Calculated properties

We ran r2SCAN+D3(BJ) on C<sub>2</sub>H<sub>2</sub>N<sub>2</sub>O [Pnma, #62] and found that its hole effective mass m<sub>h</sub>* harmonically averaged over directions is 3.821 m_e.
When CdSc2SnO6 [R3] (+1% uniaxial strain along [0001]) is calculated with WC, the computed minimum direct band gap is 2.640 eV.
When Cu<sub>2</sub>NCl [P-6m2, #187] is calculated with rev-vdW-DF2, the density of electronic states g(E) within roughly 0.4 eV on either side of the Fermi level is 0.775 states/eV per atom, the degree of spin polarisation around E<sub>F</sub> is 3.85 % and the maximum atom-resolved spin moment is 0.616 Bohr magnetons.
When TiAu<sub>3</sub> [Pm-3m, #221] is calculated with EAM (force field), the Voigt–Reuss–Hill shear modulus is 24.72 GPa, the isotropic Young's modulus in the Voigt–Reuss–Hill (VRH) scheme is 70.11 GPa, the elastic stiffness constant C<sub>11</sub> is 158.3 GPa, the elastic stiffness constant C<sub>12</sub> is 134.5 GPa, the elastic stiffness constant C<sub>44</sub> is 40.08 GPa and the VRH Poisson's ratio is 0.418.
When Rb<sub>2</sub>Li<sub>2</sub>ZrTe<sub>4</sub> [C222, #21] is calculated with r2SCAN, the lowest zone-centre optic mode frequency (negative when imaginary) is 31.10 cm-1.
We ran rev-vdW-DF2 on MoPbO<sub>2</sub> [P3m1, #156] and found that its reflectance at 589 nm is 60.77 %, its RI at 589 nm is 1.385, its Im(ñ) at 589 nm is 2.904, its RI at 193 nm is 2.341 and its Im(ñ) at 193 nm is 1.277.
We ran r2SCAN on Au<sub>3</sub>Cu [Pm-3m, #221] (+1% (110) biaxial strain) and found that its mass density is 16.70 g/cc, its average distance from each atom to its closest neighbor is 2.801 angstrom, its minimum first-shell coordination distance d<sub>min</sub> of Cu is 2.801 angstrom, its d<sub>max</sub> from Cu to its first coordination shell is 2.866 angstrom and its (110) out-of-plane strain is -1.314 %.
When Zn<sub>2</sub>PbTe<sub>4</sub> [I-42m, #121] is calculated with PET-OMAD-S (machine-learned potential), the lowest zone-centre optic mode frequency (negative when imaginary) is 54.13 cm-1.